M-phase (P21/c) Hf0.5Zr0.5O2 (010) film with 6 layers of metal ions and vacuum on both sides, 1 × (2 N replacing 3 O) per 27 Å² on each of the two faces, Hf planes alternating with Zr planes | HSE06 on r2SCAN+rVV10 geometries (remark: this method missed its lab check; the k-mesh can miss a band edge) | ionisation potential from the bulk valence band maximum at the higher-vacuum-level face 6.82 eV
a free-standing (110) film of 6 cation layers cut from tetragonal (P42/nmc) HfO2, indexed on a 3.6 × 3.6 × 5.2 Å cell, with 1 NH3 taken up on each face per 26 Å² cell | HSE06 on r2SCAN+rVV10 geometries (remark: this method missed its lab check; it may have no barrier to the lower form; sensitive to the arrangement of H; only metastable; the k-mesh can miss a band edge) | E_vac − E_VBM(bulk) averaged over both surfaces 7.46 eV